First-principles data

| crystal | symmetry | functional | result |
|---|---|---|---|
| C11H13N5O6 | P-1 | r2SCAN+rVV10 | m*_DOS (electrons) 4.3 m_0; effective conduction band density of states (300 K) 2.2e+20 cm⁻³; ΔE to next CB 0.15 eV; m_dh* 14 m_0; 300 K effective density of valence-band states N_V 1.3e+21 cm⁻³; energy separation between the two highest valence bands 0.14 eV |
| RhIrPd | P-3m1 | DFT-r2SCAN | average volume per atom 14.3 Å^3/atom |
| TiNbSi | Pnma | DFT-r2SCAN | bulk modulus B_0 161 GPa |
| NiGe | P63/mmc | DFT-r2SCAN | imaginary part of the dielectric constant due to interband transitions at 3 eV 9.8; imaginary part of the dielectric constant due to interband transitions at 5 eV 11 |
| Na2TlCrCl8 | P2/m | r2SCAN+U+rVV10 | magnitude of the Cr spin magnetic moment with spin-orbit coupling 2.71 μ_B; net spin magnetisation including spin-orbit coupling 3.00 μB per formula unit |
| Rb2AgNbO4 | I-4 | r2SCAN shifted to the HSE06 gap | direct absorption edge (α = 1 μm⁻¹) 4.69 eV; theoretical absorption onset energy minus bandgap 1.06 eV; direct absorption edge (α = 10 μm⁻¹) 5.00 eV; direct optical absorption coefficient α at λ = 589 nm 0.00 per μm; maximum theoretical PV efficiency for a 0.5-micrometer-thick absorber (direct absorption only) 0.0 % |
| CaCuZn4 | Pmma | DFT-r2SCAN | size of the Cu NMR quadrupolar coupling C_Q 9.71 MHz; highest Cu NQR frequency 5.61 MHz |
| RbLi2P | Pmmn | DFT-r2SCAN | m*_DOS (electrons) 0.33 m_0; effective conduction band density of states (300 K) 4.7e+18 cm⁻³; ΔE to next CB 0.93 eV; effective mass of holes 0.68 m_0; m_dh* 1.5 m_0; 300 K effective density of valence-band states N_V 4.8e+19 cm⁻³ |
| Cu4TeSe5 | Pmmn | DFT-r2SCAN | Se 4p electron count per atom (filled states) 4.4; selenium 4p band centre (filled states only, Fermi level at zero) -3.61 eV |
| Ni3Zn2P | R-3m | DFT-r2SCAN | plasma energy 4.57 eV; RMS Fermi velocity 4.06 ×10⁵ m/s; ρ·λ 10.9 ×10⁻¹⁶ Ω m²; lowest Drude plasma frequency 3.49 eV; largest principal value of ω_p 6.19 eV; product of resistivity and electron mean free path along the most favourable axis 6.79 ×10⁻¹⁶ Ω m² |
| Li3TaO4 | Pmn21 | DFT-r2SCAN | energy separation between the two highest valence bands 0.00 eV |
| Ti3RhIr2 | Cmmm | DFT-r2SCAN | stiffness matrix element C11 321 GPa; stiffness matrix element C12 202 GPa; stiffness matrix element C13 176 GPa; stiffness matrix element C22 322 GPa; stiffness matrix element C23 175 GPa; stiffness matrix element C33 337 GPa |
| Nb4C2AsS | P-6m2 | DFT-r2SCAN | Fermi-level density of states 0.37 per eV per atom |
| HgCdSeS | R3m | r2SCAN+rVV10 shifted to the HSE06 gap | theoretical absorption onset energy minus bandgap 0.02 eV; direct absorption edge (α = 10 μm⁻¹) 2.16 eV; direct optical absorption coefficient α at λ = 589 nm 9.6 per μm; maximum theoretical PV efficiency for a 0.5-micrometer-thick absorber (direct absorption only) 22.6 % |
| Sr2YPdO6 | P21/c | DFT-HSE06 | theoretical energy gap 0.57 eV |
| TlMnTiTe3 | P21/m | r2SCAN+rVV10 | effective mass of electrons 1.20 m_0 |
| Sr2PdO4 | Pbam | DFT-HSE06 | theoretical energy gap 2.17 eV |
| EuNi9In2 | P4/mbm | DFT-r2SCAN | magnetic moment 0.00 Bohr magnetons per atom |
| TaMo7 | Pmmm | DFT-r2SCAN | imaginary part of the dielectric constant due to interband transitions at 0.5 eV 32; imaginary part of the dielectric constant due to interband transitions at 0.75 eV 25; imaginary part of the dielectric constant due to interband transitions at 1 eV 27; imaginary part of the dielectric constant due to interband transitions at 1.25 eV 31; imaginary part of the dielectric constant due to interband transitions at 1.5 eV 32; imaginary part of the dielectric constant due to interband transitions at 2 eV 28 |
| Y2TiMoO8 | I-4 | DFT-r2SCAN | Y 4d electron count per atom (filled states) 1.1; normalized first moment of the occupied Y 4d projected density of states about the VBM -2.92 eV; Ti 3d electron count per atom (filled states) 2.0; normalized first moment of the occupied Ti 3d projected density of states about the VBM -2.20 eV; Mo 4d electron count per atom (filled states) 3.3; normalized first moment of the occupied Mo 4d projected density of states about the VBM -4.98 eV |
| MnFe6Ge | P-6m2 | DFT-r2SCAN | main component V_zz of the EFG tensor at Mn 0.64 ×10²¹ V/m²; manganese electric field gradient (EFG) asymmetry parameter 0.00; size of the Mn NMR quadrupolar coupling C_Q 5.07 MHz; highest Mn NQR frequency 1.52 MHz; main component V_zz of the EFG tensor at Ge -0.30 ×10²¹ V/m²; germanium electric field gradient (EFG) asymmetry parameter 0.00 |
| Dy3Ni6Ga2 | Im-3m | DFT-r2SCAN | L* 85; a* coordinate in CIELAB color space -3; CIE b* 13; CIELAB chroma C* 13 |
| CaGaAlS4 | Cmcm | r2SCAN shifted to the HSE06 gap | static index of refraction (electronic only) 2.14; electronic dielectric constant 4.60; real part of the complex refractive index at 589 nm 2.22; long-wavelength birefringence 0.075; Δn at 589 nm 0.080; Abbe number V_d 22 |
| RuP3O9 | C2/c | DFT-r2SCAN | stiffness matrix element C44 38.9 GPa; stiffness matrix element C55 61.3 GPa; stiffness matrix element C66 55.3 GPa; stiffness matrix element C15 -12.2 GPa; stiffness matrix element C25 18.3 GPa; stiffness matrix element C35 12.1 GPa |